{"compound": "pyrochlore La2Ir2O7", "system": "share: 10", "method": "HSE06 with 10% exact exchange", "band gap calculated using HSE06 with 10% Hartree–Fock exchange [eV]": 0.00}